Computed values

DFT-LDA gives FeSe2 (space group Pa-3, No. 205) (remark: doubtful: it includes the strain energy of another functional's geometry) an energy relative to the Pnnm structure of 17.82 meV/atom.